r2SCAN + T-matrix and Boltzmann transport predicts that In_C in 4H-silicon carbide (4H structure, h site of the C sublattice, defect charge -1, 1 × 10^20 defects per cm³, scattering by free carriers omitted) (remark: this method missed its lab check on dopants that give free carriers; the defect's scattering is probably a little low) has a lattice thermal conductivity at 300 K (perpendicular to c) of 144 W/(m K) and a lattice thermal conductivity at 300 K (along c) of 130 W/(m K).